When vacancy-assisted Ti migration in orthorhombic Ni2Si (Pnma) (Ni-site species + V_Ni pair, cell setting b < a < c, chemical-potential range cut off by elemental precipitation or spontaneous vacancies, stability against other compounds not imposed) is calculated with DFT (r2SCAN) (remark: this method missed its lab check; diffusion in real samples may be far faster), the activation energy of diffusion with equilibrium vacancies (Ni-rich) is 2.58 eV and the activation energy of diffusion with equilibrium vacancies (Si-rich) is 1.79 eV.
When vacancy-assisted Ga migration in trigonal Nb2N (P-31m) (at a Nb lattice site with a paired Nb vacancy, rich limits bounded by the pure elements or by spontaneously forming vacancies, no competing compounds included) is calculated with RPBE on r2SCAN geometries (remark: the same calculation in r2SCAN missed its lab check; diffusion in real samples may be far faster), the activation energy of diffusion with equilibrium vacancies (Nb-rich) is 5.27 eV and the activation energy of diffusion with equilibrium vacancies (N-rich) is 4.05 eV.
When Os migration by the vacancy mechanism in Ti3SiC2 (P63/mmc) (on Si's site, paired with a vacancy of Si) is calculated with RPBE on r2SCAN geometries (remark: the same calculation in r2SCAN missed its lab check; diffusion in real samples may be far faster), the activation energy of diffusion with equilibrium vacancies (against bulk Si) is 2.68 eV.
When Rh migration by the vacancy mechanism in CoSi2 (Fm-3m) (on Co's site, paired with a vacancy of Co, rich limits set by the pure elements or spontaneous vacancies, ignoring other compounds) is calculated with optB86b-vdW on r2SCAN geometries (remark: the same calculation in r2SCAN missed its lab check; an upper bound; diffusion in real samples may be far faster), the activation energy of diffusion with equilibrium vacancies (Co-rich) is 4.39 eV and the activation energy of diffusion with equilibrium vacancies (Si-rich) is 3.04 eV.
When vacancy-assisted Hf migration in cubic TaC (Fm-3m) (at a Ta lattice site with a paired Ta vacancy, rich limits bounded by the pure elements or by spontaneously forming vacancies, no competing compounds included) is calculated with DFT (r2SCAN) (remark: this method missed its lab check; diffusion in real samples may be far faster), the activation energy of diffusion with equilibrium vacancies (Ta-rich) is 8.20 eV and the activation energy of diffusion with equilibrium vacancies (C-rich) is 7.57 eV.
We ran RPBE on r2SCAN geometries on vacancy-assisted Sb migration in cubic TiN (Fm-3m) (at a N lattice site with a paired N vacancy, rich limits bounded by the pure elements or by spontaneously forming vacancies, no competing compounds included) (remark: the same calculation in r2SCAN missed its lab check; diffusion in real samples may be far faster) and found that its activation energy of diffusion with equilibrium vacancies (Ti-rich) is 2.48 eV and its activation energy of diffusion with equilibrium vacancies (N-rich) is 4.25 eV.
When V migration by the vacancy mechanism in MoSi2 (I4/mmm) (on Mo's site, paired with a vacancy of Mo, rich limits set by the pure elements or spontaneous vacancies, ignoring other compounds) is calculated with DFT (r2SCAN) (remark: this method missed its lab check; may not be converged with the cell's size; an upper bound; diffusion in real samples may be far faster), the activation energy of diffusion with equilibrium vacancies (Mo-rich) is 10.31 eV and the activation energy of diffusion with equilibrium vacancies (Si-rich) is 8.90 eV.
When Ga migration by the vacancy mechanism in Ti5Si3 (P63/mcm) (on Ti's site, paired with a vacancy of Ti, rich limits set by the pure elements or spontaneous vacancies, ignoring other compounds) is calculated with RPBE on r2SCAN geometries (remark: the same calculation in r2SCAN missed its lab check; an upper bound; diffusion in real samples may be far faster), the activation energy of diffusion with equilibrium vacancies (Ti-rich) is 4.68 eV and the activation energy of diffusion with equilibrium vacancies (Si-rich) is 3.48 eV.
We ran optB86b-vdW on r2SCAN geometries on vacancy-assisted Ca migration in orthorhombic MoN (Pnma) (on the Mo site, paired with a V_Mo, axes b < c < a, rich limits from the pure elements or spontaneous vacancy formation, competing phases ignored) (remark: the same calculation in r2SCAN missed its lab check; the perfect host can distort, which makes this less sure; a structure wasn't relaxed in its final electronic state; diffusion in real samples may be far faster) and found that its activation energy of diffusion with equilibrium vacancies (Mo-rich) is 3.74 eV and its activation energy of diffusion with equilibrium vacancies (N-rich) is 2.67 eV.
When vacancy-assisted Ni migration in cubic Al2Pt (Fm-3m) (at an Al lattice site with a paired Al vacancy, rich limits bounded by the pure elements or by spontaneously forming vacancies, no competing compounds included) is calculated with optB86b-vdW on r2SCAN geometries (remark: the same calculation in r2SCAN missed its lab check; diffusion in real samples may be far faster), the activation energy of diffusion with equilibrium vacancies (Pt-rich) is 1.89 eV and the activation energy of diffusion with equilibrium vacancies (Al-rich) is 3.21 eV.
When vacancy-assisted Ga migration in cubic AlOs (Pm-3m) (at an Al lattice site with a paired Al vacancy, rich limits bounded by the pure elements or by spontaneously forming vacancies, no competing compounds included) is calculated with RPBE on r2SCAN geometries (remark: the same calculation in r2SCAN missed its lab check; an upper bound; diffusion in real samples may be far faster), the activation energy of diffusion with equilibrium vacancies (Os-rich) is 5.46 eV and the activation energy of diffusion with equilibrium vacancies (Al-rich) is 6.18 eV.
We ran RPBE on r2SCAN geometries on Cr migration by the vacancy mechanism in RuAl (Pm-3m) (on Al's site, paired with a vacancy of Al, rich limits set by the pure elements or spontaneous vacancies, ignoring other compounds) (remark: the same calculation in r2SCAN missed its lab check; the vacancy wasn't relaxed in its final electronic state; diffusion in real samples may be far faster) and found that its activation energy of diffusion with equilibrium vacancies (Ru-rich) is 5.48 eV and its activation energy of diffusion with equilibrium vacancies (Al-rich) is 6.75 eV.
When vacancy-assisted Zr migration in cubic AlMo3 (Pm-3n) (at a Mo lattice site with a paired Mo vacancy, rich limits bounded by the pure elements or by spontaneously forming vacancies, no competing compounds included) is calculated with RPBE on r2SCAN geometries (remark: the same calculation in r2SCAN missed its lab check; an upper bound; diffusion in real samples may be far faster), the activation energy of diffusion with equilibrium vacancies (Mo-rich) is 6.13 eV and the activation energy of diffusion with equilibrium vacancies (Al-rich) is 5.82 eV.
We ran RPBE on r2SCAN geometries on Hf migration by the vacancy mechanism in NbAl3 (I4/mmm) (on Al's site, paired with a vacancy of Al, rich limits set by the pure elements or spontaneous vacancies, ignoring other compounds) (remark: the same calculation in r2SCAN missed its lab check; an upper bound; diffusion in real samples may be far faster) and found that its activation energy of diffusion with equilibrium vacancies (Nb-rich) is 2.51 eV and its activation energy of diffusion with equilibrium vacancies (Al-rich) is 3.07 eV.
When vacancy-assisted Rh migration in hexagonal TaSi2 (P6222) (at a Si lattice site with a paired Si vacancy, rich limits bounded by the pure elements or by spontaneously forming vacancies, no competing compounds included) is calculated with PBEsol on r2SCAN geometries (remark: the same calculation in r2SCAN missed its lab check; diffusion in real samples may be far faster), the activation energy of diffusion with equilibrium vacancies (Ta-rich) is 2.14 eV and the activation energy of diffusion with equilibrium vacancies (Si-rich) is 3.02 eV.
We ran DFT (r2SCAN) on vacancy-assisted Re migration in cubic AlSc (Pm-3m) (Re_Sc + V_Sc start, lowest-energy pair with Re on the Al site, rich limits from the elemental phases or spontaneous vacancy formation, competing phases ignored) (remark: this method missed its lab check; diffusion in real samples may be far faster) and found that its activation energy of diffusion with equilibrium vacancies (Sc-rich) is 2.47 eV and its activation energy of diffusion with equilibrium vacancies (Al-rich) is 1.48 eV.